DFT results

GGA-PBE predicts that SrMgH₄ (space group P4/mmm) has an E_form of -0.2 eV per atom. GGA-PBEsol gives rutile tin dioxide (space group P4₂/mnm) (pressurized to 12 GPa) a lowest q = 0 optical phonon frequency ν_opt (minus sign if imaginary) of 25.68 cm-1. GGA-PBEsol gives Au₃Cu₅Sn₈ (space group Pm) a volume of 20 A^3/atom. GGA-PBE predicts that ZnSnN₂ (zinc tin nitride) (space group R3m) has a lowest q = 0 optical phonon frequency ν_opt (minus sign if imaginary) of 93.03 cm-1.